DFT results

formula; symmetry; method; bulk modulus B_0 [GPa]
Nb5V; C2/m, #12; GGA-PBEsol; 182
Cd4SSe2Te; R3m, #160; SevenNet-l3i5 (machine-learned potential); 59
Fe2Zn2Ge; P-3m1, #164; PET-OMat-S (machine-learned potential); 104
ZnNiP; I4/mmm, #139; PET-OMat-S (machine-learned potential); 124
La4GaPS2; P2/m, #10; PET-OMat-S (machine-learned potential); 65
Ge2TeS2; Cc, #9; GGA-PBEsol; 8
pyrite-type MgSe2; Pa-3, #205; GGA-PBEsol; 55
WMoRhAl9; P312; MACE-MPA-0 (machine-learned potential); 140
Mg4PtAu3Sb4; P-43m, #215; r²SCAN; 86
KLaZr2O6; P4/mmm, #123; SevenNet-0 (machine-learned potential); 159
Ba2CaScSb2; P-4m2; optB88-vdW; 27
BaSm2O3; P-3m1, #164; GGA-PBEsol; 105